Simulation summary

Compound  Symmetry  lab value  Functional  Remark  Formation energy [eV/atom]
Nb3CrO8  Immm  -  DFT-PBE  -  -2.48
Co3Cu4Al5  Cmm2  -  PET-OMat-S (machine-learned potential)  -  -0.03
ordered MgS0.2Te0.8  R3m  -  PET-OMat-S (machine-learned potential)  -  -0.95
TaW3CN3  Cm  -  DFT-PBEsol  -  -0.18
TaW7  P2/m  -  DFT-PBEsol  -  -0.05
Cd2AsCl  R-3m  -  PET-OMat-S (machine-learned potential)  -  -0.40
Hf3InN4  Pm-3m  -  DFT-PBEsol  -  -1.30
WC  F-43m  WC (simple hexagonal metal sublattice, P-6m2): formation enthalpy = -41 kJ/mol (298 K)  DFT-r2SCAN  -  0.42
ordered Si0.25Ge0.75O2  C2  -  DFT-PBEsol  -  -1.95
InGa2Al3P6  Pm  -  DFT-PBEsol  -  -0.45
Ga2NP  R3m  -  PBE+D3(BJ)  -  -0.24
MgSiSb2  Pna21  -  PET-OMAD-S (machine-learned potential)  -  -0.02
K5Cl4Br  R-3m  -  r²SCAN+D4  doubtful: it includes the strain energy of another functional's geometry  -2.22
ordered Hf0.5Zr0.5GeO4  P-4m2  -  LAK  doubtful: it includes the strain energy of another functional's geometry  -2.78
ordered PbZr0.5Ti0.5O3  Pmm2  -  DFT-PBEsol  doubtful: it includes the strain energy of another functional's geometry  -2.44
TaSi4C2Ge3  R3m  -  DFT-r2SCAN  doubtful: it includes the strain energy of another functional's geometry  0.32
Zr2CoAg  Amm2  -  DFT-PBE  -  -0.09
Sc2CoNbO6  C2/m  -  optB88-vdW  doubtful: it includes the strain energy of another functional's geometry  -2.89
Ga3O4  Fd-3m  -  DFT-PBE  -  -1.58
SiMoO5  Amm2  -  DFT (LDA)  doubtful: it includes the strain energy of another functional's geometry  -2.38
ordered Ba0.5Ca0.5Mg2P2  P2/m  -  DFT-PBEsol  -  -0.94
Li2AuGe  F-43m  -  PET-MAD-S 1.6 (machine-learned potential)  -  -0.49
LiBiO2  R-3m  -  MS2  doubtful: it includes the strain energy of another functional's geometry  -1.39
Cd3HgSe4  Pm  -  MACE-MPA-0 (machine-learned potential)  -  -0.53